First-principles data

Task: estimate the DFT-r2SCAN result for Si<sub>3</sub>B<sub>4</sub> (P1, #1).
Answer: density 2.36 g/cm³, energy above competing phases 66 meV/atom, cohesive energy 5.50 eV/atom and states at Fermi level 0.13 per eV per atom

Q: What does r²SCAN+rVV10 give for Co2Zr2TaN5 (Cm)?
A: The density is 8.34 g/cm³, the energy above competing phases is 74 meV/atom and the cohesive energy is 6.58 eV/atom.

Task: estimate the DFT-r2SCAN result for Tm<sub>2</sub>FeC<sub>4</sub> (Ibam, #72).
Answer: density 8.55 g/cm³, energy above competing phases -3 meV/atom and states at Fermi level 0.02 per eV per atom

Task: estimate the DFT-r2SCAN result for Cu<sub>2</sub>TiO<sub>4</sub> (P2/m, #10).
Answer: density 5.37 g/cm³, energy above competing phases 36 meV/atom and cohesive energy 5.24 eV/atom

Q: What does DFT-r2SCAN give for In<sub>2</sub>B<sub>3</sub> (C2/m, #12)?
A: The density is 5.52 g/cm³, the cohesive energy is 4.65 eV/atom and the states at Fermi level is 0.08 per eV per atom.

Task: estimate the r²SCAN+rVV10 result for NdAlBi<sub>2</sub> (I4<sub>1</sub>22, #98).
Answer: density 8.54 g/cm³, energy above competing phases 40 meV/atom and states at Fermi level 0.23 per eV per atom

Task: estimate the r²SCAN+rVV10 result for Y<sub>2</sub>PtO<sub>5</sub> (Pbam, #55).
Answer: density 8.31 g/cm³, energy above competing phases 44 meV/atom and cohesive energy 6.39 eV/atom

Task: estimate the r²SCAN+rVV10 result for Na4WSe4S (P21/c).
Answer: density 3.74 g/cm³, energy above competing phases 62 meV/atom and cohesive energy 3.62 eV/atom

Q: What does DFT-r2SCAN give for Lu3Be2Si3 (Cmcm)?
A: The density is 7.56 g/cm³, the energy above competing phases is 87 meV/atom, the cohesive energy is 4.95 eV/atom and the states at Fermi level is 0.38 per eV per atom.

Q: What does DFT-r2SCAN give for Bi<sub>8</sub>IrO<sub>15</sub> (P1, #1)?
A: The density is 9.06 g/cm³, the energy above competing phases is 82 meV/atom and the cohesive energy is 3.96 eV/atom.

Q: What does r²SCAN+rVV10 give for CuRu<sub>2</sub>OI<sub>6</sub> (P2/c, #13)?
A: The density is 5.93 g/cm³, the energy above competing phases is 63 meV/atom, the cohesive energy is 3.17 eV/atom and the states at Fermi level is 0.49 per eV per atom.

Q: What does r²SCAN+rVV10 give for TlOsO3 (R-3)?
A: The density is 9.04 g/cm³, the energy above competing phases is 50 meV/atom and the cohesive energy is 4.94 eV/atom.